Calculated properties

According to DFT-PBEsol, BSi2Sb in I-42d has a lowest optical phonon at the zone centre (negative if imaginary) of 104.3 cm⁻¹.
At the vdW-DF3-opt1 level, KHI2 in I4/mcm ((001) biaxial strain, ε_∥ = +3%, ε_⊥ = 0) shows a lowest optical phonon at the zone centre (negative if imaginary) of 30.38 cm⁻¹.
According to DFT-HSE06, TaMo2N in C2/m has a lowest optical phonon at the zone centre (negative if imaginary) of 126.5 cm⁻¹.
At the DFT-PBEsol level, PdSbAs in Pmn21 ((001)-plane biaxial strain: +1.6%) shows a lowest optical phonon at the zone centre (negative if imaginary) of 78.25 cm⁻¹.
According to MACE-MPA-0 (machine-learned potential), LaHf2Al4 in I4/mmm has a lowest optical phonon at the zone centre (negative if imaginary) of 61.42 cm⁻¹.
According to DFT-HSE06, wolframite-type NiMoO4 in P2/c (-1% biaxial strain in the (010) plane) (remark: not the ground state) has a lowest optical phonon at the zone centre (negative if imaginary) of 105.0 cm⁻¹.
According to DFT-r2SCAN, MoB2 in P63/mmc (in the CrB2 lattice) has a lowest optical phonon at the zone centre (negative if imaginary) of 138.3 cm⁻¹.
According to DFT-PBEsol, W3Rh5 in Amm2 (4.5 GPa) has a lowest optical phonon at the zone centre (negative if imaginary) of 104.2 cm⁻¹.
According to DFT-r2SCAN, B6P2AsSb3 in P3m1 has a lowest optical phonon at the zone centre (negative if imaginary) of 65.72 cm⁻¹.
At the rVV10 level, VTi2Se6 in R-3 shows a lowest optical phonon at the zone centre (negative if imaginary) of 99.90 cm⁻¹.
At the DFT-PBEsol level, Mg2ScAg in F-43m shows a lowest optical phonon at the zone centre (negative if imaginary) of 119.4 cm⁻¹, an electron-phonon coupling constant λ of 0.224 and an electrons' mean free path at 300 K of 9.226 nm.
At the PET-MAD-S 1.6 (machine-learned potential) level, W3VC4 in Cmm2 shows a lowest optical phonon at the zone centre (negative if imaginary) of 179.6 cm⁻¹.
According to DFT-PBEsol, Ga2SSeTe in Cm has a lowest optical phonon at the zone centre (negative if imaginary) of 45.64 cm⁻¹.
At the DFT (LDA) level, BaLa3Pd in Pm-3m shows a lowest optical phonon at the zone centre (negative if imaginary) of -52.76 cm⁻¹.
At the SevenNet-l3i5+D3(BJ) (machine-learned potential) level, Ba4PBiO in I4mm (+0.75% shear strain between [100] and [001]) shows a lowest optical phonon at the zone centre (negative if imaginary) of 30.57 cm⁻¹.
According to BLYP+D3, CaO ((110)-plane biaxial strain: +2%) has a lowest optical phonon at the zone centre (negative if imaginary) of 236.4 cm⁻¹.
At the SevenNet-0 (machine-learned potential) level, BaClBr in R-3m shows a lowest optical phonon at the zone centre (negative if imaginary) of 38.69 cm⁻¹.
At the PET-MAD-S 1.6 (machine-learned potential) level, NaLiAgBi in F-43m shows a lowest optical phonon at the zone centre (negative if imaginary) of 77.66 cm⁻¹.
At the PET-MAD-S 1.6 (machine-learned potential) level, In3PAsBi in Imm2 shows a lowest optical phonon at the zone centre (negative if imaginary) of 40.13 cm⁻¹, a mean lattice thermal conductivity at 300 K of 6.668 W/(m K) and a mean lattice thermal conductivity at 300 K with a single isotope of each element of 6.675 W/(m K).
According to PET-OMat-S (machine-learned potential), SnGe4 in R3m (uniaxial strain ∥ [0001]: -0.8%) has a lowest optical phonon at the zone centre (negative if imaginary) of 33.94 cm⁻¹.
At the HISS level, Sc2InC in R-3m shows a lowest optical phonon at the zone centre (negative if imaginary) of 89.08 cm⁻¹.
According to rVV10, SnAs2O6F2 in P-3m1 has a lowest optical phonon at the zone centre (negative if imaginary) of -129.6 cm⁻¹.
According to DFT-HSE06, V2Cu in Fmmm has a lowest optical phonon at the zone centre (negative if imaginary) of 111.5 cm⁻¹.
At the DFT-r2SCAN level, GaAl2P3 in Imm2 shows a lowest optical phonon at the zone centre (negative if imaginary) of 128.0 cm⁻¹, a mean lattice thermal conductivity at 300 K of 46.37 W/(m K) and a mean lattice thermal conductivity at 300 K with a single isotope of each element of 47.62 W/(m K).